Bi2In2As3Br3 [Cm], sheet, 1 layer
functional: PBE+D3(BJ)
mean nearest-neighbour distance: 2.730 Å
vertical height h between the lowest and highest atoms: 7.400 Å
lattice parameter a: 4.115 Å
unit-cell edge length b: 6.891 Å

LuIn3 [Pm-3m], Zr substituting for Lu, 1 in 8
functional: GGA-PBEsol
substitution energy: 0.5 eV

InGaAlN3 [#8], neutral N vacancy (V_{N}) (next to 1 Al, 2 Ga and 1 In), 36-atom cell
functional: GGA-PBE
mean radial displacement of the defect's first coordination shell (positive outward): 0.101 Å
displacement d_max of the most displaced host atom: 0.733 Å

LiO4I [#88], sheet, 1 layer
functional: PBE+D3(BJ)
mean nearest-neighbour distance: 1.833 Å
vertical height h between the lowest and highest atoms: 2.020 Å
lattice parameter a: 4.558 Å

Zr3CN2 [#164], neutral C vacancy (V_{C}), 24-atom cell, from the pure elements
functional: PET-OMat-S (machine-learned potential)
E_form: 1.7 eV

Si6Ge5C [#1]
functional: GFN1-xTB (tight binding)
average volume per atom: 23 Å³/atom

Mo3VS2Te6 [#25]
functional: LDA
remark: doubtful: it includes the strain energy of another functional's geometry
ΔHf: -0.5 eV per atom

Sc2InN3 [#11]
functional: GGA-PBEsol
mean interatomic distance between indium and its 6 nearest neighbouring atoms: 2.315 Å

HfZrBr8 [#3]
functional: PET-OMAD-S+D3(BJ) (machine-learned potential)
B0: 15 GPa

chalcopyrite AgGaS2, (110) surface, 5.9 Å film
functional: AM05
remark: doubtful: it includes the strain energy of another functional's geometry
surface formation energy: 0.4 J/m^2

FePd [#194]
functional: PET-OMat-S (machine-learned potential)
average volume per atom: 14 Å³/atom

YTaC2 [R-3m], (11-20) surface, 6.5 Å film
functional: RPBE
remark: doubtful: it includes the strain energy of another functional's geometry
surface formation energy: 2.1 J/m^2